Calculations on Sr3YZn4 in #123 with r2SCAN yield a lattice constant a of 3.793 angstrom, a unit-cell parameter c of 15.21 angstrom, a density of 4.652 g cm⁻³, a mean distance to the closest neighbouring atom of 3.214 angstrom and a shortest interatomic distance of 2.995 angstrom. With HSE12s, we obtain for the (110) face of cobaltous chromate (CoCrO4) in #63 (13.4-Å-thick slab) a calculated electronic band gap of 2.8 eV. With PBEsol, we obtain for the La2IrPd (010) surface in #38 (3.9-Å-thick slab) an E_vac − EF of 2.4 eV. Calculations on niobium replacing silver (NbAg) (5-fold site) in Ag6SiSO8 in #141 (1-in-12 replacement) with r2SCAN (remark: doubtful) yield a net spin magnetic moment per cell of 0.320 μB and a max. atomic spin moment ms of 0.345 μB. Calculations on the ordered InP0.8Sb0.2 (010) surface in #8 (4.2-Å-thick slab) with r2SCAN+D3(BJ)-ATM yield an ionization energy of 5.4 eV. Calculations on Co4PdPt5Ni2 in P1 with HSE06 yield a net spin moment of 1.0 μ_B/atom. With PBEsol, we obtain for Li2RaGeSe4 in I-42m a calculated largest energy gap near the Fermi level of 1.305 eV and a calculated gap between the highest occupied and lowest unoccupied levels of 1.305 eV. With B1WC, we obtain for ZnSnPSb in Cc a calculated electronic band gap of 1.1 eV. With r2SCAN, we obtain for the (100) surface of MgGa2SiAs4 in I-42m (11.5 Å film) an E_vac − EF of 4.4 eV. With PBEsol, we obtain for the Ti4Ni2P3 (010) surface in #38 (16.1-Å-thick slab) a calculated electronic band gap of 0.0 eV. Calculations on YNi2SiP in #107 with HSE06 yield a DOS within ~0.2 eV of EF of 0.279 states/eV per atom. Calculations on the Y4Sc3 (101) surface in #139 (13.6-Å-thick slab) with r2SCAN (remark: doubtful: it includes the strain energy of another functional's geometry) yield a surface energy σ of 1.1 J/m². With optB88-vdW, we obtain for the Au3In4Sb2 (010) surface in #71 (9.4-Å-thick slab) (remark: doubtful: it includes the strain energy of another functional's geometry) a surface energy σ of 0.6 J/m². With PBEsol, we obtain for a neutral Zn-on-Rh antisite (next to 4 Rh, 4 W and 4 Zn) in W2Rh3Zn in P4/mmm (24-atom cell, from the pure elements) a ΔEf of 0.8 eV. Calculations on ordered Fe6GaSi0.5Ge0.5 in #139 with EV93 yield a DOS within ~0.4 eV of EF of 0.816 states/eV per atom, a DOS spin polarization near EF of -28.24 % and a max. atomic spin moment ms of 2.512 μB. With r2SCAN+D3(BJ)-ATM, we obtain for the Y3ScAg2 (101) surface in #123 (10.2-Å-thick slab) a DOS within ~0.2 eV of EF of 1.054 states/eV per atom.